Simulation summary

PET-OMat-S (machine-learned potential) predicts that Rb2SnH6 (Fm-3m) has a lowest zone-center optical phonon frequency (negative if imaginary) of 65.47 1/cm.
SevenNet-l3i5+D3(BJ) (machine-learned potential) gives Cd3Hg2S5 (R3m) (-2% uniaxial strain along [0001]) a lowest zone-center optical phonon frequency (negative if imaginary) of 18.70 1/cm.